DFT results

Formula; Space group; Case; Method; Remark; Energy of formation [eV]
MgScZr2; Pmm2; neutral Zr vacancy (next to 2 Mg, 4 Sc and 6 Zr), 32-atom cell, from the pure elements; DFT-LDA; doubtful: it includes the strain energy of another functional's geometry; 2.57